HSE06 (partly with r²SCAN force constants) + T-matrix and Boltzmann transport gives tin incorporated on the arsenic sublattice (Sn_As) in zinc-blende gallium arsenide [F-43m] (defect conc. 1E20/cm3, q = +1, 2 unpaired e⁻, excl. free-carrier scattering) (remark: the same calculation in r2SCAN missed its lab check on dopants that give free carriers; the defect's scattering is probably a little low; leaves out scattering by the defect's spin or reorientation; rough, as its electronic state depends on the k-points) a mean phonon-defect scattering rate (0.5 THz) of 0.048 ns⁻¹, a mean phonon-defect scattering rate (1 THz) of 1.1 ns⁻¹, a mean phonon-defect scattering rate (1.5 THz) of 15 ns⁻¹, a mean phonon-defect scattering rate (2 THz) of 110 ns⁻¹, a mean phonon-defect scattering rate (3 THz) of 62 ns⁻¹ and a mean phonon-defect scattering rate (4 THz) of 28 ns⁻¹. r²SCAN + T-matrix and Boltzmann transport predicts that interstitial P in zinc-blende GeSi [F-43m] (ordered model, charge -1, no free-carrier scattering, 1e20 defects/cm³) (remark: this method missed its lab check on dopants that give free carriers; the real, disordered material conducts heat much less well) has a mean phonon-defect scattering rate (0.5 THz) of 0.22 ns⁻¹, a mean phonon-defect scattering rate (1 THz) of 16 ns⁻¹, a mean phonon-defect scattering rate (1.5 THz) of 60 ns⁻¹, a mean phonon-defect scattering rate (2 THz) of 29 ns⁻¹, a mean phonon-defect scattering rate (3 THz) of 98 ns⁻¹ and a mean phonon-defect scattering rate (4 THz) of 84 ns⁻¹. PBEsol (partly with r²SCAN force constants) + T-matrix and Boltzmann transport predicts that cobalt incorporated on the indium sublattice (Co_In) in indium gallium zinc oxide [R3m] (ordered cell, 1 × 10²⁰ defects per cm³, each with charge +1 and 1 unpaired spin, no phonon scattering by free carriers) (remark: the same calculation in r2SCAN missed its lab check on dopants that give free carriers; the defect's scattering is probably a little low; leaves out scattering by the defect's spin or reorientation; the change in the bonds probably reaches beyond the atoms calculated; the real, disordered material conducts heat much less well; sensitive to a small gap between the defect's levels) has a mean phonon-defect scattering rate (0.5 THz) of 0.029 ns⁻¹, a mean phonon-defect scattering rate (1 THz) of 0.45 ns⁻¹, a mean phonon-defect scattering rate (1.5 THz) of 2.3 ns⁻¹, a mean phonon-defect scattering rate (2 THz) of 6.2 ns⁻¹, a mean phonon-defect scattering rate (3 THz) of 28 ns⁻¹ and a mean phonon-defect scattering rate (4 THz) of 84 ns⁻¹. PBEsol (partly with r²SCAN force constants) + T-matrix and Boltzmann transport predicts that potassium at a substitutional site (K_Si) in c-silicon (neutral, off-center K, 1 unpaired electron, defect concentration 1×10²⁰ cm⁻³) (remark: the same calculation in r2SCAN missed its lab check; leaves out scattering by the defect's spin or reorientation; from a small supercell, whose images affect the defect strongly; rough, as an atom is too loosely held to be harmonic; rough, as it relaxed to another structure than r2SCAN's; that move may be an artifact of one k-point; sensitive to a small gap between the defect's levels) has a mean phonon-defect scattering rate (1 THz) of 1.8 ns⁻¹, a mean phonon-defect scattering rate (1.5 THz) of 51 ns⁻¹, a mean phonon-defect scattering rate (2 THz) of 370 ns⁻¹, a mean phonon-defect scattering rate (3 THz) of 170 ns⁻¹, a mean phonon-defect scattering rate (4 THz) of 180 ns⁻¹ and a mean phonon-defect scattering rate (6 THz) of 180 ns⁻¹. HSE06 (partly with r²SCAN force constants) + T-matrix and Boltzmann transport gives niobium incorporated on the gallium sublattice (Nb_Ga) in beta-gallium(III) oxide [C2/m] (octahedrally coordinated Ga site, +1 charge state, 1 unpaired electron, free-carrier scattering excluded, defect density 1×10²⁰ /cm³) (remark: the same calculation in r2SCAN missed its lab check on dopants that give free carriers; the defect's scattering is probably a little low; leaves out scattering by the defect's spin or reorientation) a mean phonon-defect scattering rate (1.5 THz) of 0.59 ns⁻¹, a mean phonon-defect scattering rate (2 THz) of 4.0 ns⁻¹, a mean phonon-defect scattering rate (3 THz) of 47 ns⁻¹, a mean phonon-defect scattering rate (4 THz) of 49 ns⁻¹ and a mean phonon-defect scattering rate (6 THz) of 28 ns⁻¹. HSE06 (partly with r²SCAN force constants) + T-matrix and Boltzmann transport gives tungsten incorporated on the germanium sublattice (W_Ge) in rutile germania (q = +1, 1 unpaired spin, defect density 1e20 cm⁻³, without phonon-carrier scattering) (remark: the same calculation in r2SCAN missed its lab check on dopants that give free carriers; the defect's scattering is probably a little low; leaves out scattering by the defect's spin or reorientation) a mean phonon-defect scattering rate (1.5 THz) of 0.60 ns⁻¹, a mean phonon-defect scattering rate (2 THz) of 2.3 ns⁻¹, a mean phonon-defect scattering rate (3 THz) of 33 ns⁻¹, a mean phonon-defect scattering rate (4 THz) of 150 ns⁻¹, a mean phonon-defect scattering rate (6 THz) of 56 ns⁻¹ and a mean phonon-defect scattering rate (8 THz) of 41 ns⁻¹. PBEsol (partly with r²SCAN force constants) + T-matrix and Boltzmann transport predicts that Sn on Sb's site in zinc-blende GaSb [F-43m] (charge -1, no free-carrier scattering, 1e20 defects/cm³) (remark: the same calculation in r2SCAN missed its lab check on dopants that give free carriers; the defect's scattering is probably a little low; the host's gap nearly or wholly closes in this functional) has a mean phonon-defect scattering rate (0.5 THz) of 0.0099 ns⁻¹, a mean phonon-defect scattering rate (1 THz) of 0.37 ns⁻¹, a mean phonon-defect scattering rate (1.5 THz) of 18 ns⁻¹, a mean phonon-defect scattering rate (2 THz) of 10 ns⁻¹ and a mean phonon-defect scattering rate (3 THz) of 0.34 ns⁻¹. r²SCAN + T-matrix and Boltzmann transport gives tin incorporated on the carbon sublattice (Sn_C) in zinc-blende silicon carbide (defect conc. 1E20/cm3, q = +3, 3 unpaired e⁻, excl. free-carrier scattering) (remark: this method missed its lab check on dopants that give free carriers; the defect's scattering is probably a little low; leaves out scattering by the defect's spin or reorientation) a mean phonon-defect scattering rate (2 THz) of 2.9 ns⁻¹, a mean phonon-defect scattering rate (3 THz) of 410 ns⁻¹, a mean phonon-defect scattering rate (4 THz) of 83 ns⁻¹, a mean phonon-defect scattering rate (6 THz) of 48 ns⁻¹, a mean phonon-defect scattering rate (8 THz) of 150 ns⁻¹ and a mean phonon-defect scattering rate (12 THz) of 150 ns⁻¹. HSE06 (partly with r²SCAN force constants) + T-matrix and Boltzmann transport gives Cu substituting for B in BN [F-43m, no. 216] (charge state -1, 1 unpaired electron, free-carrier scattering neglected, defect concentration 1 × 10²⁰ cm⁻³) (remark: the same calculation in r2SCAN missed its lab check on dopants that give free carriers; the defect's scattering is probably a little low; leaves out scattering by the defect's spin or reorientation; rough, as its electronic state depends on the k-points; the force constants are rough) a mean phonon-defect scattering rate (3 THz) of 1.8 ns⁻¹, a mean phonon-defect scattering rate (4 THz) of 18 ns⁻¹, a mean phonon-defect scattering rate (6 THz) of 210 ns⁻¹, a mean phonon-defect scattering rate (8 THz) of 250 ns⁻¹, a mean phonon-defect scattering rate (12 THz) of 200 ns⁻¹ and a mean phonon-defect scattering rate (16 THz) of 160 ns⁻¹. HSE06 (partly with r²SCAN force constants) + T-matrix and Boltzmann transport predicts that carbon incorporated on the nitrogen sublattice (C_N) in w-indium nitride (1 × 10²⁰ cm⁻³ neutral defects, each with 1 unpaired spin) (remark: the same calculation in r2SCAN missed its lab check; leaves out scattering by the defect's spin or reorientation; rough, as its electronic state depends on the k-points) has a mean phonon-defect scattering rate (0.5 THz) of 0.32 ns⁻¹, a mean phonon-defect scattering rate (1 THz) of 6.9 ns⁻¹, a mean phonon-defect scattering rate (1.5 THz) of 53 ns⁻¹, a mean phonon-defect scattering rate (2 THz) of 99 ns⁻¹, a mean phonon-defect scattering rate (3 THz) of 41 ns⁻¹ and a mean phonon-defect scattering rate (4 THz) of 27 ns⁻¹. HSE06 (partly with r²SCAN force constants) + T-matrix and Boltzmann transport gives carbon incorporated on the nitrogen sublattice (C_N) in beta-silicon nitride (2c N site (threefold axis), q = +1, C off-site, no free-carrier scattering, 1×10²⁰ cm⁻³) (remark: the same calculation in r2SCAN missed its lab check on dopants that give free carriers; the defect's scattering is probably a little low; this method makes the pure crystal's conductivity far too high) a mean phonon-defect scattering rate (2 THz) of 0.28 ns⁻¹, a mean phonon-defect scattering rate (3 THz) of 2.9 ns⁻¹, a mean phonon-defect scattering rate (4 THz) of 4.2 ns⁻¹, a mean phonon-defect scattering rate (6 THz) of 48 ns⁻¹, a mean phonon-defect scattering rate (8 THz) of 80 ns⁻¹ and a mean phonon-defect scattering rate (12 THz) of 96 ns⁻¹. HSE06 (partly with r²SCAN force constants) + T-matrix and Boltzmann transport gives tantalum at an interstitial site (Ta_i) in zinc-blende boron phosphide (defects of charge +1 at 1 × 10²⁰ cm⁻³, no scattering by free electrons or holes) (remark: the same calculation in r2SCAN missed its lab check on dopants that give free carriers; from a small supercell, whose images affect the defect strongly) a mean phonon-defect scattering rate (1.5 THz) of 2.8 ns⁻¹, a mean phonon-defect scattering rate (2 THz) of 12 ns⁻¹, a mean phonon-defect scattering rate (3 THz) of 320 ns⁻¹, a mean phonon-defect scattering rate (4 THz) of 500 ns⁻¹, a mean phonon-defect scattering rate (6 THz) of 230 ns⁻¹ and a mean phonon-defect scattering rate (8 THz) of 260 ns⁻¹. HSE06 (partly with r²SCAN force constants) + T-matrix and Boltzmann transport predicts that aluminum at an interstitial site (Al_i) in zinc-blende indium phosphide [F-43m] (q = +2, 1 unpaired spin, defect density 1e20 cm⁻³, without phonon-carrier scattering) (remark: the same calculation in r2SCAN missed its lab check on dopants that give free carriers; the defect's scattering is probably a little low; leaves out scattering by the defect's spin or reorientation) has a mean phonon-defect scattering rate (0.5 THz) of 0.012 ns⁻¹, a mean phonon-defect scattering rate (1 THz) of 0.52 ns⁻¹, a mean phonon-defect scattering rate (1.5 THz) of 14 ns⁻¹, a mean phonon-defect scattering rate (2 THz) of 67 ns⁻¹ and a mean phonon-defect scattering rate (3 THz) of 73 ns⁻¹. r²SCAN + T-matrix and Boltzmann transport predicts that aluminum at an interstitial site (Al_i) in cubic indium arsenide [F-43m] (defects of charge +3 at 1 × 10²⁰ cm⁻³, no scattering by free electrons or holes) (remark: this method missed its lab check on dopants that give free carriers; the defect's scattering is probably a little low; the host's gap nearly or wholly closes in this functional) has a mean phonon-defect scattering rate (0.5 THz) of 0.039 ns⁻¹, a mean phonon-defect scattering rate (1 THz) of 3.8 ns⁻¹, a mean phonon-defect scattering rate (1.5 THz) of 78 ns⁻¹ and a mean phonon-defect scattering rate (2 THz) of 62 ns⁻¹. r²SCAN + T-matrix and Boltzmann transport predicts that germanium incorporated on the zinc sublattice (Ge_Zn) in zinc-blende ZnSe [F-43m] (electrically neutral, 1x10^20 defects/cc) (remark: this method missed its lab check) has a mean phonon-defect scattering rate (0.5 THz) of 0.92 ns⁻¹, a mean phonon-defect scattering rate (1 THz) of 110 ns⁻¹, a mean phonon-defect scattering rate (1.5 THz) of 75 ns⁻¹, a mean phonon-defect scattering rate (2 THz) of 48 ns⁻¹ and a mean phonon-defect scattering rate (3 THz) of 27 ns⁻¹. PBEsol (partly with r²SCAN force constants) + T-matrix and Boltzmann transport gives copper at an interstitial site (Cu_i) in cubic diamond (carbon) (q = -2, 1 unpaired spin, defect density 1e20 cm⁻³, without phonon-carrier scattering) (remark: the same calculation in r2SCAN missed its lab check on dopants that give free carriers; leaves out scattering by the defect's spin or reorientation; from a small supercell, whose images affect the defect strongly) a mean phonon-defect scattering rate (4 THz) of 5.5 ns⁻¹, a mean phonon-defect scattering rate (6 THz) of 42 ns⁻¹, a mean phonon-defect scattering rate (8 THz) of 410 ns⁻¹, a mean phonon-defect scattering rate (12 THz) of 140 ns⁻¹, a mean phonon-defect scattering rate (16 THz) of 200 ns⁻¹ and a mean phonon-defect scattering rate (24 THz) of 200 ns⁻¹.